DFT results

| crystal | space group | case | method | remark | result |
|---|---|---|---|---|---|
| isolated-molecule (gas-phase) reaction V(N(CH3)2)4 + CH3OH → V(N(CH3)2)3(CH3O) + HN(CH3)2 | - | - | transition-state theory with Eckart tunneling on PW6B95-D3(BJ)//ωB97X-D3(BJ) | the same calculation in ωB97M-V missed its lab check on rates | log10 k at 100 °C (high-pressure limit, k in cm³ molecule⁻¹ s⁻¹) -17.6; log10 k at 200 °C (high-pressure limit, k in cm³ molecule⁻¹ s⁻¹) -17.0; log10 k at 300 °C (high-pressure limit, k in cm³ molecule⁻¹ s⁻¹) -16.6; log10 k at 400 °C (high-pressure limit, k in cm³ molecule⁻¹ s⁻¹) -16.3 |
| the reaction HCOOH* → CHOH* + O* on Rh(211) precovered with 1.7 (EtCp) per nm² | - | 1.78 nm² cell | r2SCAN+rVV10//rev-vdW-DF2 | the same calculation in rev-vdW-DF2 missed its lab check on clean surfaces' barriers; the slab's lower magnetic state isn't used | forward barrier Ea,fwd, referenced to the adsorbed reactant 0.88 eV; reverse reaction barrier with respect to separately adsorbed products 1.24 eV |
| breaking of the Ti-O bond in a cluster model of TiO2, Ti(OH)3-OTi(OH)3, on reaction with H2PO4⁻ in the aqueous phase | - | plus 3 explicit H2O, etchant conc. 1 M, route beginning with attachment of the incoming group to the metal | ωB97M-V/SMD//B3LYP-D4 | this method missed its lab check; the metal has fewer neighbors than in many solids, so may react far more easily than its film; the metal may hold too few waters; ωB97M-V's barriers on metals are below measured ones; forms with a further bridge, which can be much lower, were left out | ΔG‡ component at 25 °C from the electronic energy in vacuum 110.9 kJ/mol; ΔZPE‡ at 25 °C 2.6 kJ/mol; thermal enthalpy term in the activation free energy at 25 °C -2.0 kJ/mol; entropic contribution (−TΔS‡) to the Gibbs free energy of activation at 25 °C 3.6 kJ/mol |
| ferroelectric orthorhombic hafnia | - | Lu at the Hf position, charge 0, spin 1/2, about C1 symmetry, nucleus: Hf with 7 O at 2.03 to 2.21 Å, 2.18 Å from the atom with the most spin | hybrid DFT (HSE06) | a lower, rearranged state exists; the defect's images may have set the spin's place; the electron may be partly the host's own | spin-up minus spin-down electron count in the atom's Voronoi cell -0.019 electrons; net s-electron spin within the atom's projector augmented-wave sphere -0.001 electrons; PAW-sphere p spin population of the atom -0.001 electrons; d contribution to the site's PAW-sphere spin magnetisation -0.019 electrons |
| hydroxylated α-Al2O3(0001) with 15.3 bridging OH per nm² | - | reaction O-H* + WCl6 → O-WCl5* + HCl (first ligand exchange), computational cell spanning 1.37 nm^2 | r2SCAN+rVV10 | other bonds change too | ZPE(separated products) − ZPE(separated reactants) -0.15 eV |
| amorphous InGaZnO4 of low density (5.24 g/cm³) | - | Ga atom (bonded to 4 O; 3.56 Å from the defect) at an O vacancy with one H 2.4 Å away (charge -1; as H on metal; the missing O was bonded to 1 Ga and 2 Zn; the metals nearest to the vacant site are Zn at 1.5 Å, Ga at 1.6 Å, Zn at 1.6 Å, Zn at 3.5 Å and Ga at 3.6 Å) | DFT (r2SCAN) | not checked against measurements; a learned potential made the glass; metals trap two of the electrons, and in HSE06 such forms are almost never as stable as charge +1; without the cell's charged background, about 0.2 eV higher per unit of positive charge; with the core hole its sign may differ | initial-state ΔBE(Ga 1s) vs. the Ga mean in the defect-free film -0.23 eV; initial-state ΔBE(Ga 1s) vs. the same atom without the defect -0.06 eV |
| NbSi2 | P6222 | Mg on Nb's site | RPBE on r2SCAN geometries | not checked against measurements | defect formation energy of dissolved Mg, chemical potentials fixed by bulk Mg and bulk Nb 2.78 eV |
| amorphous indium gallium zinc oxide with an atomic ratio of In:Ga:Zn = 3:1:1 | - | O atom (bonded to 2 In and 1 Ga; to 3 In and 1 Ga without the defect; 3.47 Å from the defect) at an O vacancy holding one H (charge +1; as H on metal; the missing O was bonded to 2 In and 2 Zn; nearest metals Zn at 1.5 Å, In at 2.2 Å, In at 2.3 Å, Zn at 2.3 Å and Zn at 3.4 Å) | DFT (r2SCAN) | such values missed their lab check; a learned potential made the glass | ¹⁷O quadrupolar coupling constant C_Q 4.45 MHz; ηQ 0.55 |
| Al8SbAs7 | F-43m | Sn at the As position, ordered alloy, 24g site, 4 Al neighbours at a mean 2.47 Å | DD-RSH-CAM | this method missed its lab check on levels | zero-phonon line (ZPL) for electron capture at q = 0 0.94 eV; structural relaxation energy after a defect of charge 0 captures an electron 0.28 eV; mean phonon energy ħω for electron capture at q = 0 36 meV; S (Huang–Rhys, lower bound) for e⁻ capture at q = 0 7.9; classical barrier for nonradiative electron capture in the 0 charge state 0.39 eV; emission peak energy for radiative electron capture in charge state 0 0.66 eV |
| α-quartz silicon dioxide | P3221 | Cd at the Si position, charge +1, spin 3/2, about C1 symmetry, nucleus: Cd with 5 O at 2.02 to 2.49 Å, part of the defect, 3.08 Å from the atom with the most spin | hybrid DFT (HSE06) | a lower, rearranged state exists | spin-up minus spin-down electron count in the atom's Voronoi cell 0.002 electrons; net s-electron spin within the atom's projector augmented-wave sphere -0.006 electrons; PAW-sphere p spin population of the atom -0.007 electrons; d contribution to the site's PAW-sphere spin magnetisation 0.011 electrons; Nf↑ − Nf↓ in the atom's PAW sphere 0.001 electrons |
| tantalum mononitride | Fm-3m | freestanding [111]-oriented nanowire, 0.42 nm in diameter,, periodic Ta5N5 cell of 10 atoms, current parallel to the wire, at 300 K | PBEsol on rescaled r2SCAN geometries | not checked against measurements; gapped, so only thermal carriers conduct and the value is very unsure | ballistic conductance 0.0003 G₀; Sharvin conductance per unit area 0.0002 ×10¹⁵ S/m²; (G_bal/A)/(G_bal/A)_bulk 0.0001; electrical conductivity normalized to the bulk value for the same constant relaxation time 0.000 |
| a-In-Zn-O (cation ratio In:Zn = 5:1) | - | O atom (of a hydroxyl; neighbours In at 2.23 Å (which has 5 O), In at 2.23 Å (5 O), In at 2.27 Å (6 O); H at 0.988 Å; 0.99 Å from the defect) at interstitial H (charge +1; as a hydroxyl; nearest metals In at 2.6 Å, In at 2.8 Å, In at 2.9 Å, In at 2.9 Å and In at 3.1 Å) | LAK with a full core hole on r2SCAN geometries | such values missed their lab check; a learned potential made the glass | chemical shift of the O K absorption edge onset vs. the same atom with the defect absent 2.43 eV; O K-edge NEXAFS centroid shift referenced to the same atom without the defect 1.03 eV |
| gaseous Cr(CO)4(NCMe) | - | name: (acetonitrile)tetracarbonylchromium | ωB97X-D3(BJ) | - | largest carbon–chromium–nitrogen bond angle 167 deg |
| MgAl2O4 spinel | Fd-3m | interstitial Au | hybrid DFT (HSE06) | a lower state may be missing; spin-orbit coupling matters here, and is left out; less sure for a partly filled d or f shell; the carriers may be the host's own; a charge may not be stable; the host's gap may be too narrow; this method missed its lab check | (4+/3+) defect level above the top of the valence band 0.61 eV; (4+/3+) defect level below the bottom of the conduction band 6.58 eV |
| Hf0.75Zr0.25O2 in the tetragonal P42/nmc phase with 6.25% silicon substitution on the cation sublattice | - | unstressed, disorder represented by a single Hf23Zr7Si2O64 quasirandom cell | r2SCAN+rVV10 | the tetragonal cell is distorted, and is tetragonal only on average | cell volume normalized per cation site 33.01 Å³ |
| vacancy-compensated Gd-doped HfO2 in the antipolar Pbca structure, 12.5% Gd on cation sites, 3.12% V_O on O sites | - | in-plane cell vectors of the polar phase's (001) plane scaled by -2% biaxial strain, own orientation of lowest energy, one special quasi-random Hf28Gd4O62 cell | r2SCAN+rVV10 | - | average QTAIM atomic charge of Gd 2.20 e; average QTAIM atomic charge of Hf 2.72 e; average QTAIM atomic charge of O -1.37 e |